Computed values

According to LDA, MgPbSSe (P-6m2) has a softest optical mode frequency at q = 0 (negative if unstable) of 39.05 cm-1. At the r²SCAN level, YRu2B2 (I4/mmm) shows a softest optical mode frequency at q = 0 (negative if unstable) of 101.7 cm-1. According to r²SCAN, Sr2AgAuCu2Si4 (C222) has a ΔHf of -0.38 eV per atom. According to PBEsol, Sn2Mo2CGe3 (Pmm2) (remark: without LO-TO splitting) has a maximum zone-center phonon frequency (no LO-TO splitting) of 607 cm-1. At the LAK level, Be4Br6ICl (P1) (remark: doubtful: it includes the strain energy of another functional's geometry) shows a ΔH_mix relative to Be2Br3I (Cm) and Be2Br3Cl (Cm) of 2.925 meV/atom. According to PET-OMat-S (machine-learned potential), HfTeH2 (I4mm) has a mean atomic volume of 15.0 Å3/atom. At the PBEsol level, IrIn6 (P4/mmm) shows a softest optical mode frequency at q = 0 (negative if unstable) of 32.20 cm-1. At the PBEsol level, AgIn3As2Te2 (P-4m2) shows a mean atomic volume of 30.6 Å3/atom. At the HISS level, MgRh5 (R32) (12 GPa) (remark: without LO-TO splitting) shows a maximum zone-center phonon frequency (no LO-TO splitting) of 369 cm-1. At the r2SCAN0 level, Mg3VO4 (P2/c) (biaxially strained by -2.4% in the (100) plane) shows a computed min. direct gap of 5.051 eV and a maximum atom-resolved spin moment of 2.602 μB. According to optPBE-vdW, MgCu4Zn2Ga (P4/mmm) has a ΔHf of -0.09 eV per atom. At the r²SCAN level, HfPtNiZn (F-43m) (biaxially strained by -1% in the (111) plane) shows a softest optical mode frequency at q = 0 (negative if unstable) of 103.3 cm-1.